DFT results

- 2H-WSe2:Sb (P63/mmc, [Sb] = 6.7×10²⁰ cm⁻³, 2.08% of Se sites), bulk layered crystal, periodic array of neutral dopants, at the undoped r2SCAN+rVV10 lattice, no spin-orbit coupling: HSE06 on r2SCAN+rVV10 geometries (remark: not checked against measurements) energy of the electron valley a fraction 0.25 from K toward H, referenced to the CBM, undoped host 0.256 eV, change on doping in the energy of the conduction valley at 0.25 of the way from K to H relative to the band edge 0.018 eV, depth of the K valence valley below the VBM, undoped host 0.190 eV, variation with doping of the valence-band valley depth at K below the VB maximum -0.067 eV
- 2H-MoSe2:I (P63/mmc, [I] = 6.7×10²⁰ cm⁻³, 2.08% of Se sites), bulk layered crystal, periodic array of neutral dopants, at the undoped r2SCAN+rVV10 lattice, no spin-orbit coupling: TASK on r2SCAN+rVV10 geometries (remark: not checked against measurements; its carriers are neither clearly free nor bound) energy of the electron valley a fraction 0.25 from K toward H, referenced to the CBM, undoped host 0.032 eV, depth of the K valence valley below the VBM, undoped host 0.330 eV, variation with doping of the valence-band valley depth at K below the VB maximum -0.013 eV